Compound; Symmetry; Theory; Theoretical energy band gap [eV]
rhombohedral Cl4O3SU2; R3m; rVV10; 1.00